Simulation summary

- H4KNaPd in I-4m2, no. 119: r2SCAN meta-GGA effective mass of conduction electrons within the a–b plane 0.71 m_0, c-axis electron effective mass 0.57 m_0
- VICl in C2/m: r2SCAN+U+rVV10 electron m* (∥ b) 1.4 m_0, electron effective mass at 18° from the normal to the ab plane 5.3 m_0, me* at 18° from a 5.6 m_0